{"formula": "H in-diffusion at Al-terminated NiAl(100)", "case": "1.5 H atoms/nm², from the lowest-energy site within 2.15 Å below the surface to the lowest-energy site at a depth of 2.15–4.3 Å", "xc": "RPBE on rescaled rev-vdW-DF2 geometries", "remark": "not checked against measurements", "overall electronic energy barrier (w/o ZPVE) [eV]": 0.40}
{"formula": "N migration toward the Sc-terminated (010) face of ScSi from below", "case": "axes c < a < b, weakest-bound atom of a 5.2 N atoms/nm² adlayer (3 per cell), others kept on the surface, from its most stable site 2.15–4.3 Å deep to its most stable site within 2.15 Å below the surface", "xc": "r²SCAN+rVV10 on rescaled rev-vdW-DF2 geometries", "remark": "not checked against measurements", "overall electronic energy barrier (w/o ZPVE) [eV]": 1.28}
{"formula": "hydroxylated monoclinic-phase ZrO₂(001) at 7.5 bridging OH per nm²", "case": "reaction O-H* + Ti(NMe2)4 → O-Ti(NMe2)3* + HNMe2 (first ligand exchange), cell area 1.07 nm²", "xc": "HSE06-D3(BJ)//r²SCAN+rVV10", "remark": "r2SCAN+rVV10 missed its lab check on barriers; no saddle was found; the barrier from the intact adsorbed state is unknown; the path ends above the lowest product, and the step's own rise may be far lower", "largest energy rise from any state to any later state along the reaction coordinate, including product desorption [eV]": 0.29}
{"formula": "P in-diffusion at Si-terminated TaSi₂(10-12)", "case": "P coverage 1.0 atoms/nm², from the most stable surface site to the most stable subsurface site up to 2.15 Å deep", "xc": "RPBE on rescaled rev-vdW-DF2 geometries", "remark": "not checked against measurements", "overall electronic energy barrier (w/o ZPVE) [eV]": 4.36}